Simulation summary

According to r²SCAN, a defect pair of a nitrogen substitutional on selenium and a niobium substitutional on tungsten in 2H-WSe2 (2H polytype, lattice fixed to experiment, defect charge -1, point group Cs) has an average N–W bond length over 2 bonds to the defect N of 1.994 Å and a net spin magnetic moment of 1 μB.